Formula	Space group	Method	E_f [eV per atom]	experimental value
cubic perovskite BaSiO₃	Pm-3m, #221	r2SCAN	-2.72	BaSiO3 (P212121): formation enthalpy = -1623.6 kJ/mol (298 K)
RaHfO₃	Pm-3m, #221	r2SCAN	-3.57	-
UCdPN	P4/nmm, #129	r2SCAN	-0.93	-
MgBe₂₅Te₂₆	P3, #143	r2SCAN	-0.47	-